{"formula": "Pd3Se2", "sg": "R32", "case": "at 10 GPa", "xc": "r²SCAN", "lattice constant a [Å]": 6.305, "lattice constant c [Å]": 7.588, "density [g/cm³]": 9.101, "mean distance to the nearest neighbour [Å]": 2.471, "shortest distance from Pd to its first shell of neighbours [Å]": 2.471, "longest distance from Pd to its first shell of neighbours [Å]": 2.713}
{"formula": "NiO (nickel oxide)", "sg": "R-3m", "case": "-1.5% uniaxial strain along [11-20]", "xc": "PBEsol", "lattice constant a [Å]": 2.921, "lattice constant c [Å]": 7.138, "density [g/cm³]": 7.123, "mean distance to the nearest neighbour [Å]": 2.054, "shortest distance from Ni to its first shell of neighbours [Å]": 2.054, "longest distance from Ni to its first shell of neighbours [Å]": 2.064, "expt.": "unstrained NiO (NaCl type, rhombohedrally distorted, R-3m): a = 4.18 Å; unstrained NiO (trigonal, R-3m): density = 6.79 g/cm³ (296 K, X-ray density)"}
{"formula": "GaAl2As3", "sg": "I-4m2", "xc": "r²SCAN", "lattice constant a [Å]": 4.016, "lattice constant c [Å]": 16.99, "density [g/cm³]": 4.223, "mean distance to the nearest neighbour [Å]": 2.455, "shortest distance from Ga to its first shell of neighbours [Å]": 2.459, "longest distance from Ga to its first shell of neighbours [Å]": 2.459}
{"formula": "Cd2HfSnO6", "sg": "R3", "case": "+1.5% biaxial strain in the (0001) plane", "xc": "r²SCAN", "lattice constant a [Å]": 5.618, "lattice constant c [Å]": 13.98, "density [g/cm³]": 8.059, "mean distance to the nearest neighbour [Å]": 2.100, "shortest distance from Cd to its first shell of neighbours [Å]": 2.235, "longest distance from Cd to its first shell of neighbours [Å]": 2.243}
{"formula": "YAP (yttrium orthoaluminate)", "case": "at 3 GPa", "xc": "r²SCAN", "lattice constant a [Å]": 5.295, "lattice constant b [Å]": 7.346, "lattice constant c [Å]": 5.160, "density [g/cm³]": 5.423, "mean distance to the nearest neighbour [Å]": 1.963, "shortest distance from Y to its first shell of neighbours [Å]": 2.245, "expt.": "YAlO3 (orthorhombic perovskite, Pnma) at ambient pressure: density = 5.35 g/cm³; YAlO3 (perovskite, Pnma): a = 3.68 Å (pseudocubic one-formula cell, on the paper's own axes)"}
{"formula": "NiBi2", "sg": "C2/m", "case": "at 0.5 GPa", "xc": "r²SCAN", "lattice constant a [Å]": 12.96, "lattice constant b [Å]": 4.051, "lattice constant c [Å]": 5.541, "density [g/cm³]": 11.07, "mean distance to the nearest neighbour [Å]": 2.681, "shortest distance from Bi to its first shell of neighbours [Å]": 2.715}
{"formula": "Cs4Pt2S2TeSe", "sg": "Cm", "case": "at 8 GPa", "xc": "r²SCAN", "lattice constant a [Å]": 8.028, "lattice constant b [Å]": 10.24, "lattice constant c [Å]": 7.431, "density [g/cm³]": 7.319, "mean distance to the nearest neighbour [Å]": 2.772, "shortest distance from Se to its first shell of neighbours [Å]": 2.452}
{"formula": "ScZrN", "sg": "P-6m2", "xc": "r²SCAN", "lattice constant a [Å]": 3.189, "lattice constant c [Å]": 10.85, "density [g/cm³]": 5.221, "mean distance to the nearest neighbour [Å]": 2.368, "shortest distance from N to its first shell of neighbours [Å]": 2.174, "longest distance from N to its first shell of neighbours [Å]": 2.323}
{"formula": "Fr2K2OI2", "sg": "I4/mmm", "xc": "r²SCAN", "lattice constant a [Å]": 5.551, "lattice constant c [Å]": 19.08, "density [g/cm³]": 4.486, "mean distance to the nearest neighbour [Å]": 3.050}
{"formula": "CoNi5", "sg": "P4/mmm", "case": "+1.6% uniaxial strain along [110]", "xc": "r²SCAN", "lattice constant a [Å]": 2.463, "lattice constant c [Å]": 10.48, "density [g/cm³]": 9.206, "mean distance to the nearest neighbour [Å]": 2.448, "shortest distance from Ni to its first shell of neighbours [Å]": 2.440, "longest distance from Ni to its first shell of neighbours [Å]": 2.489}
{"formula": "Al2In2PAsSb2", "sg": "Fmm2", "case": "+1% uniaxial strain along [100]", "xc": "HSE06", "lattice constant a [Å]": 8.597, "lattice constant b [Å]": 8.622, "lattice constant c [Å]": 12.11, "density [g/cm³]": 4.686, "mean distance to the nearest neighbour [Å]": 2.542, "shortest distance from P to its first shell of neighbours [Å]": 2.443}
{"formula": "Ge5C", "sg": "P2_1", "xc": "r²SCAN", "lattice constant a [Å]": 5.595, "lattice constant b [Å]": 6.125, "lattice constant c [Å]": 6.089, "density [g/cm³]": 5.974, "mean distance to the nearest neighbour [Å]": 2.185, "β of the conventional cell [°]": 91.71}
{"formula": "Sr4Ir4CdInSi2", "sg": "I4mm", "xc": "r²SCAN", "lattice constant a [Å]": 6.163, "lattice constant c [Å]": 15.44, "density [g/cm³]": 7.945, "mean distance to the nearest neighbour [Å]": 2.705}
{"formula": "ordered PdIn0.5Al0.5", "sg": "P4/mmm", "xc": "r²SCAN", "lattice constant a [Å]": 3.070, "lattice constant c [Å]": 6.722, "density [g/cm³]": 9.297, "mean distance to the nearest neighbour [Å]": 2.684, "shortest distance from Pd to another atom [Å]": 2.617}
{"formula": "ordered MgP0.5As1.5", "sg": "Cmc2_1", "xc": "r²SCAN", "lattice constant a [Å]": 12.44, "lattice constant b [Å]": 7.164, "lattice constant c [Å]": 6.560, "density [g/cm³]": 3.459, "mean distance to the nearest neighbour [Å]": 2.386, "mean distance from P to its 4 nearest neighbours [Å]": 2.314}
{"formula": "ordered Sc0.5Al0.5N", "sg": "I4_1/amd", "case": "at 8 GPa", "xc": "PBEsol", "lattice constant a [Å]": 4.301, "lattice constant c [Å]": 8.286, "density [g/cm³]": 4.332, "mean distance to the nearest neighbour [Å]": 2.019, "shortest distance from Al to its first shell of neighbours [Å]": 1.975, "longest distance from Al to its first shell of neighbours [Å]": 2.152}
{"formula": "ordered In0.2Ga0.8N", "sg": "R3m", "xc": "HSE06", "lattice constant a [Å]": 3.245, "lattice constant c [Å]": 39.99, "density [g/cm³]": 6.334, "mean distance to the nearest neighbour [Å]": 1.956}
{"formula": "FrCdCl3", "sg": "Pm-3m", "xc": "r²SCAN", "lattice constant a [Å]": 5.285, "density [g/cm³]": 4.970, "mean distance to the nearest neighbour [Å]": 2.861, "shortest distance from Cd to its first shell of neighbours [Å]": 2.642, "longest distance from Cd to its first shell of neighbours [Å]": 2.642}
{"formula": "HfAg2", "sg": "P4/nmm", "xc": "r²SCAN", "lattice constant a [Å]": 3.162, "lattice constant c [Å]": 11.36, "density [g/cm³]": 11.53, "mean distance to the nearest neighbour [Å]": 2.899, "shortest distance from Ag to its first shell of neighbours [Å]": 2.851, "longest distance from Ag to its first shell of neighbours [Å]": 3.541}
{"formula": "Ta6O", "sg": "C2/m", "case": "+2.4% biaxial strain in the (001) plane", "xc": "r²SCAN", "lattice constant a [Å]": 4.994, "lattice constant b [Å]": 9.874, "lattice constant c [Å]": 4.756, "density [g/cm³]": 15.68, "mean distance to the nearest neighbour [Å]": 2.189, "shortest distance from Ta to its first shell of neighbours [Å]": 2.058}
{"formula": "In6WO12", "sg": "R-3", "case": "-2.4% uniaxial strain along [0001]", "xc": "r²SCAN", "lattice constant a [Å]": 9.597, "lattice constant c [Å]": 8.736, "density [g/cm³]": 7.612, "mean distance to the nearest neighbour [Å]": 2.024, "shortest distance from In to its first shell of neighbours [Å]": 2.083, "longest distance from In to its first shell of neighbours [Å]": 2.300, "expt.": "unstrained In6WO12 (rhombohedral, R-3): a = 9.48, c = 8.941 Å (powder, X-ray diffraction)"}
{"formula": "Mg3BN3", "sg": "P4/mmm", "case": "-1.5% biaxial strain in the (001) plane", "xc": "HSE06", "lattice constant a [Å]": 3.034, "lattice constant c [Å]": 7.898, "density [g/cm³]": 2.872, "mean distance to the nearest neighbour [Å]": 1.747, "shortest distance from B to its first shell of neighbours [Å]": 1.336, "longest distance from B to its first shell of neighbours [Å]": 1.336, "expt.": "Mg3BN3 (tetragonal, high-pressure phase): density = 2.8 g/cm³ (calculated from lattice parameters)"}
{"formula": "PbSnSeTe", "sg": "R-3m", "xc": "PBEsol", "lattice constant a [Å]": 4.381, "lattice constant c [Å]": 42.89, "density [g/cm³]": 7.440, "mean distance to the nearest neighbour [Å]": 3.056}
{"formula": "Cu2ZnSiS2Se2", "sg": "Fmm2", "case": "at 2 GPa", "xc": "HSE06", "lattice constant a [Å]": 7.497, "lattice constant b [Å]": 7.637, "lattice constant c [Å]": 10.80, "density [g/cm³]": 4.753, "mean distance to the nearest neighbour [Å]": 2.241, "shortest distance from Si to its first shell of neighbours [Å]": 2.150}